{"compound": "LiLaI2", "space_group": "P-6m2", "method": "r²SCAN+rVV10", "ρ [g/cm^3]": 5.65, "energy of cohesion [eV/atom]": 3.49}